Calculated properties

MACE-MPA-0 (machine-learned potential) run on AlIn2GaO6 (space group R3), on the lattice of ScIn2GaO6 finished: lowest optical phonon at the zone centre (negative if imaginary) = 110.3 cm⁻¹
PBEsol run on Ge-IV finished: lowest optical phonon at the zone centre (negative if imaginary) = 72.68 cm⁻¹